With r2SCAN, we obtain for Ru3Th in #127 a shear modulus μ of 49 GPa and an E-modulus of 137 GPa.

With r2SCAN, we obtain for KNa7Ba4Mg4P8O32 in #1 a shear modulus μ of 51 GPa and an E-modulus of 128 GPa.

With r2SCAN+rVV10, we obtain for Al3LaTe6 in #130 a shear modulus μ of 19 GPa and an E-modulus of 46 GPa.

Calculations on VAl3O6 in #148 with r2SCAN yield a shear modulus μ of 149 GPa and an E-modulus of 372 GPa.